r2SCAN+rVV10 with HSE06 band edges run on zinc blende InSb, In-site Fe (remark: a further charge may be stable; this method missed its lab check) finished: sole stable charge state = 0.00 e
RPBE on r2SCAN+rVV10 geometries run on lone sodium adatom on suspended monolayer 1H-MoTe2 with one oxygen dopant replacing an Te atom of the upper face (remark: the same calculation in r2SCAN+rVV10 missed its lab check; a lower path may be missing) finished: energy at the top of the pass-through barrier, relative to the atom far from the sheet = 2.94 eV, energy of the penetration transition state referenced to the adatom on the pristine sheet = 3.47 eV
LAK on r2SCAN geometries run on glassy InGaZnO4, O atom (bonded to 2 Ga and 1 Zn; 1.86 Å from the defect) at interstitial H (charge +1; as a hydroxyl; nearest metals Ga at 2.4 Å, In at 2.6 Å, Ga at 2.8 Å, Ga at 2.9 Å and Zn at 3.0 Å) (remark: such values missed their lab check; a learned potential made the glass; includes a lasting rearrangement of the glass) finished: electric quadrupole coupling constant C_Q of the O-17 nucleus = 3.27 MHz
ωB97M(2) with measured sublimation enthalpies and rev-vdW-DF2's formation energy of the solid run on reaction 3/2 [RhCl(CO)2]2(g) + 11/6 Si3H8(g) → Rh3Si4(s) + 3/2 SiCl2(g) + 6 CO(g) + 22/3 H2(g) (remark: the same calculation in ωB97M-V missed its lab check) finished: change in enthalpy on reaction, ΔH, at 298 K = -3.01 eV